Calculated properties

## fourth transition state in the aqueous cleavage of the Si-O bond of SiF3-OHf(OH)3 (a cluster model of a silicate of Hf) by HF with H3O⁺, 3 further explicit waters, etchant at 1 mol/L, its parts already together, associative path; at this point: Si-O breaks and H transfer
ωB97M-V/SMD//B3LYP-D4 results
Si-O WBO (bond to leaving group): 0.10
q$_{IAO}$(central Si): 2.03 e
partial charge on the leaving oxygen from intrinsic atomic orbital analysis: -0.80 e

## Si(C$_6$H$_5$)(OH)$_2$–OSiH$_3$ in aqueous solution, before the bond indicated by the dash is attacked
ωB97M-V/SMD//B3LYP-D4 results
Si-O WBO (bond to leaving group): 0.72
q$_{IAO}$(central Si): 1.84 e
partial charge on the leaving oxygen from intrinsic atomic orbital analysis: -1.02 e
E$_{HOMO}$: -9.468 eV
LUMO energy level (E$_{LUMO}$, potentially a diffuse state): 0.739 eV

## third transition state in the aqueous cleavage of the Si-O bond of Si(C6H5)(OH)2-OSiH3 (a cluster model of a low-k film or a silane's monolayer) by HF2⁻, 3 further explicit waters, etchant at 1 mol/L, associative path; at this point: Si-O breaks
ωB97M-V/SMD//B3LYP-D4 results
Si-O WBO (bond to leaving group): 0.19
q$_{IAO}$(central Si): 1.84 e
partial charge on the leaving oxygen from intrinsic atomic orbital analysis: -0.89 e

## third transition state in the aqueous cleavage of the Si-O bond of Si(OSiH$_3$)(OH)$_2$-OSiH$_3$ (a cluster model of SiO$_2$) by acid hydrolysis with H$_3$O⁺, 4 further explicit waters, etchant at 1 mol/L, associative path; at this point: Si-O breaks and 2 H transfers
ωB97M-V/SMD//B3LYP-D4 results
Si-O WBO (bond to leaving group): 0.36
q$_{IAO}$(central Si): 1.89 e
partial charge on the leaving oxygen from intrinsic atomic orbital analysis: -0.84 e

## transition state in the aqueous cleavage of the Si-O bond of Si(C2H5)(CH3)2-OSiH3 (a cluster model of a silylated oxide or low-k film) by water, 3 further explicit waters, in pure water, direct path with no adduct; at this point: Si-O forms and Si-O breaks
ωB97M-V/SMD//B3LYP-D4 results
Si-O WBO (bond to leaving group): 0.09
q$_{IAO}$(central Si): 1.53 e
partial charge on the leaving oxygen from intrinsic atomic orbital analysis: -1.11 e
Wiberg index of the developing Si···O bond: 0.51

## intermediate formed during Si–O scission of Si(OH)$_2$F-OSi(OH)$_3$ (SiO$_2$ model cluster) by HF$_2$⁻ in water, 1 further explicit water, etchant at 1 mol/L, associative path; at this point: adduct
ωB97M-V/SMD//B3LYP-D4 results
Si-O WBO (bond to leaving group): 0.67
q$_{IAO}$(central Si): 1.96 e
partial charge on the leaving oxygen from intrinsic atomic orbital analysis: -1.03 e

## first transition state in the aqueous cleavage of the Si-O bond of Si(OH)3-OB(OH)3⁻ (a cluster model of borosilicate glass) by OH⁻ with N(CH3)4⁺, 3 further explicit waters, etchant at 1 mol/L, its parts already together, associative path; at this point: Si-O forms and H transfer
ωB97M-V/SMD//B3LYP-D4 results
Si-O WBO (bond to leaving group): 0.76
q$_{IAO}$(central Si): 1.86 e
partial charge on the leaving oxygen from intrinsic atomic orbital analysis: -0.91 e
Wiberg index of the developing Si···O bond: 0.24

## second reaction intermediate (IM2) in the aqueous-phase Si–O scission of the SiO$_2$ model cluster SiF$_3$-OSi(OH)$_3$ by H$_3$PO$_4$, 6 further explicit waters, etchant at 1 mol/L, associative path; at this point: adduct
ωB97M-V/SMD//B3LYP-D4 results
Si-O WBO (bond to leaving group): 0.60
q$_{IAO}$(central Si): 1.94 e
partial charge on the leaving oxygen from intrinsic atomic orbital analysis: -1.02 e

## second transition state in Si-O bond breaking of Si(OSiH$_3$)(OH)$_2$-OH (a SiO$_2$ cluster) by H$_3$O⁺-driven acid hydrolysis in water, 3 further explicit waters, etchant at 1 mol/L, associative path; at this point: Si-O breaks and H transfer
ωB97M-V/SMD//B3LYP-D4 results
Si-O WBO (bond to leaving group): 0.31
q$_{IAO}$(central Si): 1.91 e
partial charge on the leaving oxygen from intrinsic atomic orbital analysis: -0.70 e